DFT results

Within SevenNet-0 (machine-learned potential), Sr2BiTaO6 (R-3) is found to have an elastic constant C44 of 41.10 GPa, a highest zone-centre vibration of the computed cell of 727.5 cm⁻¹, a Poisson's ratio (Hill average) of 0.342, a longitudinal speed of sound in a polycrystal of 5.122 km/s, a transverse speed of sound in a polycrystal of 2.509 km/s and an elastic Debye temperature of 338.4 K. HgCdSSe (P3m1, trigonal) was studied in r2SCAN (remark: doubtful: the gap is so narrow that the bands may be crossed or inverted), where its calculated smallest direct gap equals 0.035 eV.